Computed values

Q: What does PBE+U give for tetragonal K3CdFe2F9 (P4/mmm)?
A: The E_form is -2.77 eV per atom.

Q: What does DFT (PBEsol) give for tetragonal Sr2ZrSnO6 (I4/m)?
A: The calculated smallest direct gap is 4.113 eV.